Calculated properties

With r2SCAN+rVV10, we obtain for bis(ethylcyclopentadienyl)ruthenium adsorbed on a full inhibitor layer of (3-aminopropyl)triethoxysilane (bound by APTES + H* → SiC7H18NO2* + C2H6O; 1.4 per nm²), less one molecule per cell, on OH-terminated amorphous SiO2 (4.1 OH nm⁻²) (1.45 nm² periodic slab model) (remark: not checked against measurements; one patch of a glass that a learned potential made; the slab has a lower form) an energy change on adsorption of the intact molecule (negative if bound) of -1.21 eV.

With r2SCAN+rVV10 on rescaled PBEsol geometries, we obtain for the A step, running along a close-packed direction and exposing a square microfacet, on N-terminated (111) terraces of titanium mononitride (space group Fm-3m) ((113) vicinal, 4.3 Å terraces, step height 1 layer, no reconstruction, 2nd-lowest-energy edge termination (PBEsol, midpoint μ), min. CN = 3 at Ti, N deficit 1.3 atoms/period vs bulk + terraces) (remark: run without spin, though a magnetic state lies lower; such dipoles came out smaller than the few measured ones) a step dipole per period along the edge (positive values lower the work function) of 1.458 D.

With r2SCAN+rVV10, we obtain for an inhibitor layer of trichloro(propyl)silane (bound by Si(nPr)Cl3 + H* → SiC3H7Cl2* + HCl) on OH-terminated amorphous HfO2 (6.7 OH nm⁻²) (supercell area 1.19 nm², surface density 0.8 molecules per nm²) (remark: one patch of a glass that a learned potential made) a mean d_Si-O at the adsorbate-surface interface of 1.59 angstrom, a mean Bader charge summed over the atoms of a molecule's largest adsorbed fragment of 0.80 e and a μ_cell(inhibited) − μ_cell(uninhibited), positive for the positive end outward of -0.48 e Å.

With LAK + Boltzmann transport with a constant mean free path, we obtain for AuNa2 (space group I4/mcm) (structure optimized with r2SCAN) (remark: the same calculation in r2SCAN missed its lab check; so anisotropic that a polycrystal's value can lie far from the mean) a Hall carrier concentration nH at 295 K (from the magnitude of the mean RH) of 3.15 ×10²² cm⁻³ and a μH/λ at 295 K (mean free path λ in nm) of 1.26 cm²/Vs.

Calculations on the reaction N-H* + HfI4 → N-HfI3* + HI at a full inhibitor layer of acetic acid (bound by AcOH + NH2* → C2H3O2* + NH3; 4.3 per nm²), less one molecule per cell, on amorphous Si3N4 with 4.3 NH2 and 4.3 NH per nm² (1.16 nm² cell) with optB88-vdW//r2SCAN+rVV10 (remark: not checked against measurements; its edge-sharing tetrahedra may be unusually reactive; one patch of a glass that a learned potential made; the slab has a lower form) yield an energy of the transition state with respect to the separated reactants of -0.16 eV, a barrier height measured from the adsorbed state of 1.61 eV, a change in transition-state energy on inhibition, inhibited minus uninhibited, most favourable site on each surface of 1.17 eV and an energy of the separated products relative to the separated reactants of -0.62 eV.

With CCSD(T)//ωB97X-D3(BJ), we obtain for gaseous PtO (name: platinum monoxide) (remark: not checked against measurements; includes a large, rough spin-orbit shift) a vertical electron affinity of 2.16 eV, an adiabatic electron affinity Eea of 2.20 eV and a VDE (anion) of 2.24 eV.

Calculations on brittle cleavage along a (0001) sheet of Re solutes occupying Co lattice sites in cobalt (space group P63/mmc) (4.78 Re atoms/nm² (1 per 4 primitive surface cells), charge-neutral supercell, cleaved between atomic layers 1.98 Å apart) with r2SCAN+rVV10 on rescaled PBEsol geometries (remark: not checked against measurements) yield an energy per unit cross-sectional area to cleave into two relaxed surfaces of 5.33 J/m2.

With rev-vdW-DF2, we obtain for the reaction Sc(Me-amd)3* → Sc(Me-amd)2* + Me-amd* on Al/Sc-terminated Al3Sc(111) (Me-amd: N,N'-dimethylacetamidinate) a Sc–N distance in the transition state, breaking bond of 2.79 angstrom, an absolute value of the transition-state imaginary frequency, frozen slab of 21 cm-1, a Bader charge on the adsorbate in the transition state (net) of -0.59 e and a ZPVE correction to the forward barrier height of 0.00 eV.

With rev-vdW-DF2 on r2SCAN+rVV10 geometries, we obtain for one H2 molecule in fluorosilicate glass (SiOF) with 7% F (modelled as Si36F8O68) (at one cell's bottleneck, in a ring of 8 Si and 8 O atoms, centred 2.4 Å from the nearest atom of the undisturbed glass, closest contact H to O 2.51 Å) (remark: not checked against measurements; the glass is a bond-switching model) a permeation activation energy EP (maximum along the most favorable pathway through the glass, measured from the free gas) of 0.13 eV and a migration energy Em (deepest site to the peak of the lowest-barrier path across the glass) of 0.23 eV.

With r2SCAN+rVV10, we obtain for a freestanding (-101)-oriented monoclinic Hf0.5Zr0.5O2 (P21/c) thin film with a thickness of 8 cation layers (alternating Hf/Zr planes, 1 extra O in peroxide form per face per 35 Å² cell) (remark: not checked against measurements; the k-mesh can miss a band edge) an electron affinity (E_vac − bulk EC), higher-E_vac face of 4.01 eV and an electron affinity (EA) based on the bulk conduction band edge, on the side where the vacuum level is lower of 2.84 eV.

Calculations on an O atom (bonded to 3 In at 2.05 to 2.18 Å) in amorphous indium gallium zinc oxide with an atomic ratio of In:Ga:Zn = 4:1:1 (defect-free, melt-quenched sample 3) with HSE06 on r2SCAN geometries (remark: such values missed their lab check; a learned potential made the glass) yield a ¹⁷O quadrupolar coupling constant C_Q of 3.67 MHz.

Calculations on Rh_Si in zinc-blende Si0.5Ge0.5 (space group F-43m) (atomically ordered alloy, net magnetization 1 μB/cell (q = 0), 0 μB/cell (q = -1)) with r2SCAN + one-dimensional multiphonon theory with HSE06 coupling (remark: the same atoms are lower as another defect; the carrier changes its orbital on the way; a real capture probably passes through an excited state; from an extrapolated curve; depends on where the coupling is taken; such values missed their lab check badly, and real capture can be far faster) yield an electron trapping cross-section at 300 K, direct multiphonon mechanism, trap charge 0 before capture of 1.6e-15 cm².